| Crystal | Space group | Theory | Remark | Minimum first-shell distance around Sr [angstrom] | Maximum first-shell bond length around strontium [angstrom] |
|---|---|---|---|---|---|
| Sr3Mg2P4 | C2/m | DFT (r2SCAN) | - | 3.079 | 3.649 |
| orthorhombic SrMoO$_3$ | - | DFT (r2SCAN) | doubtful: the cell may not be fully relaxed | 2.753 | 2.864 |
| Sr$_3$RuO$_6$ | C2/m | DFT (r2SCAN) | - | 2.401 | 2.583 |
| α-SrSiO3 | C2/c | DFT (r2SCAN) | - | 2.458 | 2.738 |